Calculated properties

gaseous ClF, name: chlorine monofluoride
functional: binary-encounter-Bethe (BEB) theory on G0W0 levels//ωB97X-D3(BJ)
remark: not checked against measurements
total electron-impact ionization cross section at 15 eV: 0.289 Å²
total electron-impact ionization cross section at 20 eV: 1.02 Å²
total electron-impact ionization cross section at 30 eV: 2.37 Å²
total electron-impact ionization cross section at 50 eV: 3.73 Å²
total electron-impact ionization cross section at 70 eV: 4.18 Å²
total electron-impact ionization cross section at 100 eV: 4.27 Å²

ordered Hf0.5Zr0.5O2 in Pc, defect pair of a nitrogen dopant on an oxygen site and a nitrogen dopant on an oxygen site, polar orthorhombic phase, Hf and Zr in alternate (001) planes, charge +3, spin 1/2, on the O site with 2 Hf and 1 Zr at a mean 2.11 Å and the O site with 2 Hf and 2 Zr at a mean 2.19 Å, about C1 symmetry, nucleus: Zr with 5 O at 1.97 to 2.20 Å and 2 N at 2.26 to 2.42 Å, 2.42 Å from the atom with the most spin
functional: r2SCAN on HSE06 geometries
quadrupole coupling eQVzz/h of ⁹¹Zr: -56.6 MHz
net spin on the atom (in its Voronoi cell): 0.062 electrons

amorphous InZnO_x (In/Zn = 1/1), In atom (neighbours O at 2.06, 2.14, 2.21, 2.25 and 2.26 Å; nearest metal Zn at 3.01 Å; 3.97 Å from the defect) at an O vacancy with one H 2.7 Å away (charge 0; as H on metal; the missing O was bonded to 2 In and 1 Zn; the metals nearest to the vacant site are In at 1.7 Å, Zn at 2.1 Å, In at 2.2 Å, In at 3.1 Å and Zn at 3.7 Å)
functional: DFT-r2SCAN
remark: not checked against measurements; a learned potential made the glass; this method's Ga and In couplings were 30 to 70% too small in two measured radicals; the isotropic part lacks core polarization; this form is never the stable one in HSE06
isotropic ¹¹⁵In hyperfine coupling: 46.9 MHz
principal ¹¹⁵In hyperfine value (smallest in size): 44.7 MHz
principal ¹¹⁵In hyperfine value (middle in size): 45.1 MHz
principal ¹¹⁵In hyperfine value (largest in size): 50.8 MHz

bare β-Si3N4(0001), reaction BCl3 → BCl2* + Cl* (dissociative adsorption), 1.50 nm² cell
functional: r2SCAN+rVV10
calculated gap of the thin slab with its surface states (before the step): 2.87 eV
calculated gap of the thin slab with its surface states (with the products adsorbed): 2.83 eV

CoAl in Pm-3m, in tension along [100], other stresses relaxed
functional: DFT-r2SCAN
remark: this method missed its lab check; run without spin, though a magnetic state lies lower at the highest stress; in r2SCAN an instability sets in before the peak
ideal tensile strength (first peak of the true stress): 48.5 GPa
ratio of the ideal strength to the Young's modulus: 0.172

amorphous indium gallium zinc oxide with an atomic ratio of In:Ga:Zn = 4:1:1, Ga atom (bonded to 4 O; 2.85 Å from the defect) at interstitial H (charge +1; as a hydroxyl; nearest metals In at 2.4 Å, In at 2.6 Å, In at 2.7 Å, Ga at 2.8 Å and Ga at 2.8 Å)
functional: DFT-r2SCAN
remark: such values missed their lab check; a learned potential made the glass; includes a lasting rearrangement of the glass
quadrupole coupling C_Q of ⁷¹Ga: 16.9 MHz
field-gradient asymmetry η: 0.87

reaction Ru(cod)(CO)3* + O* → Ru(cyclo[CCH2CH2CHCHCH2CH2CH])(CO)3* + OH* on Ru(0001) precovered with 7.5 O per nm², 1.59 nm² cell, cod: 1,5-cyclooctadiene
functional: harmonic transition-state theory on r2SCAN+rVV10//rev-vdW-DF2
remark: the same calculation in rev-vdW-DF2 missed its lab check on clean surfaces' barriers; a ligand is bound by another atom than usual; may be too fast, as any rise to the separated fragments isn't counted
log10 of the forward rate constant in s⁻¹ (200 °C, per site at unit coverages): -4.9
log10 of the forward rate constant in s⁻¹ (300 °C, per site at unit coverages): -1.7
log10 of the forward rate constant in s⁻¹ (400 °C, per site at unit coverages): 0.5

Si(100)-(2×1)-H phase with all dimers doubly occupied as H–Si–Si–H, band of the symmetric N-C stretch of CH3 bonded to N (2 modes per cell) at the reacting site after the step Si-H* + HfCp(NMe2)3 → Si-Hf(C5H5)(NMe2)2* + HNMe2, lateral cell size 1.2 nm²
functional: DFT-PBEsol
remark: the product may have lower forms
mean length of the stretching bonds: 1.447 Å